Hf3Mn2Ag (P4/mmm) / LDA / lowest zone-center optical phonon frequency (negative if imaginary) 54.20 1/cm
BeHg2Te3 (I4/mmm, #139) / PBEsol / lowest zone-center optical phonon frequency (negative if imaginary) -265.7 1/cm
Cu2Ag2Pd3 (C2/m, #12) / PET-OMat-S (machine-learned potential) / lowest zone-center optical phonon frequency (negative if imaginary) 85.47 1/cm
NiNbTa (Fmmm, #69) / SevenNet-l3i5 (machine-learned potential) / lowest zone-center optical phonon frequency (negative if imaginary) 89.54 1/cm
Ca4AsS2Cl (I4/mmm, #139) / PBEsol / lowest zone-center optical phonon frequency (negative if imaginary) 101.6 1/cm
Cs4RbKP2 (P-62m) / PET-OMat-S (machine-learned potential) / lowest zone-center optical phonon frequency (negative if imaginary) 21.76 1/cm
Pb4AlAu3Sr2 (P-4m2, #115) / SevenNet-l3i5 (machine-learned potential) / lowest zone-center optical phonon frequency (negative if imaginary) -43.49 1/cm
silver aluminum telluride (Pna21, #33) / PBEsol / lowest zone-center optical phonon frequency (negative if imaginary) 29.98 1/cm
Al4Ni3Rh (P4/mmm, #123) / r2SCAN / lowest zone-center optical phonon frequency (negative if imaginary) 137.9 1/cm
K2UO4 (I4/mmm), +1% biaxial strain in the (100) plane / r2SCAN / lowest zone-center optical phonon frequency (negative if imaginary) 96.02 1/cm / mean electronic dielectric constant ε∞ 3.538 / long-wavelength index of refraction (isotropic average) 1.881
WY2 (I4/mmm, #139) / r2SCAN / lowest zone-center optical phonon frequency (negative if imaginary) 97.42 1/cm
Cr2MoNbC2 (Pm, #6) / SevenNet-l3i5 (machine-learned potential) / lowest zone-center optical phonon frequency (negative if imaginary) 105.8 1/cm
PtSnSSe3 (Pm, #6) / MACE-MPA-0+D3(BJ) (machine-learned potential) / lowest zone-center optical phonon frequency (negative if imaginary) 78.40 1/cm
Al6YBN8 (P3m1, #156) / PET-OMat-S (machine-learned potential) / lowest zone-center optical phonon frequency (negative if imaginary) 22.52 1/cm
Ir7OsNi2Fe2 (Cmm2, #35) / PET-OMat-S (machine-learned potential) / lowest zone-center optical phonon frequency (negative if imaginary) 86.57 1/cm
ZnVO3 (R-3) / PET-OMat-S (machine-learned potential) / lowest zone-center optical phonon frequency (negative if imaginary) 97.17 1/cm